Simulation summary

Q: What does transition-state theory on HSE06-D3(BJ)//r²SCAN+rVV10 give for the reaction O-Ni(C5H5)* + N2H4 → O-Ni(NHNH2)* + CpH (co-reactant's ligand exchange; following O-H* + NiCp2 → O-Ni(C5H5)* + CpH; the grafted Ni is bonded to one O of the surface) on hydroxylated (101) surface of α-cristobalite SiO2, 4.9 OH nm⁻², all single silanols (lateral cell area of 1.63 nm²) (remark: r2SCAN+rVV10 missed its lab check on barriers; the products lie above the transition state)?
A: The log10 of the rate constant of crossing the barrier in s⁻¹ (from the adsorbed state, 400 °C) is 0.8.

Task: estimate the transition-state theory on HSE06-D3(BJ)//r²SCAN+rVV10 result for the reaction N-W(NtBu)2(NMe2)* + N2H4 → N-W(NtBu)2(NHNH2)* + HNMe2 (co-reactant's ligand exchange; following N-H* + W(NtBu)2(NMe2)2 → N-W(NtBu)2(NMe2)* + HNMe2; the grafted W is bonded to one NH of the surface) on (0001) surface of β-Si3N4 covered with NH2 (6.0 nm⁻²) and NH (6.0 nm⁻²) (lateral cell size 1.50 nm²) (remark: r2SCAN+rVV10 missed its lab check on barriers).
Answer: log10 of the rate constant of crossing the barrier in s⁻¹ (from the adsorbed state, 100 °C) -1.5, log10 of the rate constant of crossing the barrier in s⁻¹ (from the adsorbed state, 200 °C) 1.4, log10 of the rate constant of crossing the barrier in s⁻¹ (from the adsorbed state, 300 °C) 3.3 and log10 of the rate constant of crossing the barrier in s⁻¹ (from the adsorbed state, 400 °C) 4.7